DFT results

r²SCAN run on non-crystalline InGaZnO₄ formed by cooling at 270 kelvin per picosecond, O atom (bonded to 1 In and 2 Zn; 1.55 Å from the defect) at interstitial H (charge +1; as a hydroxyl; nearest metals Ga at 2.3 Å, Zn at 2.5 Å, Zn at 2.7 Å, In at 2.8 Å and In at 3.5 Å) (remark: such values missed their lab check; a learned potential made the glass; includes a lasting rearrangement of the glass) finished: quadrupole coupling C_Q of ¹⁷O = 2.81 MHz, field-gradient asymmetry η = 0.36